{"compound": "a-Si3N4 with an areal density of 4.3 per nm² for NH2 and 4.3 per nm² for NH", "system": "HfCl4 adsorbed on a full inhibitor layer of HCOOH (bound by HCOOH + NH2* → CHO2* + NH3; 4.3 per nm²), less one molecule per cell,, 1.16 nm² cell", "method": "transition-state theory on r2SCAN+rVV10", "remark": "not checked against measurements; one patch of a glass that a learned potential made; the slab has a lower form; with estimated vibrations", "Arrhenius parameter E_a of molecular desorption at 250 °C [eV]": 1.61, "log10 of the prefactor of molecular desorption in s⁻¹ at 250 °C": 17.9, "lg(k_des/s⁻¹), molecular desorption, T = 150 °C": -1.4, "lg(k_des/s⁻¹), molecular desorption, T = 250 °C": 2.3, "lg(k_des/s⁻¹), molecular desorption, T = 350 °C": 4.8}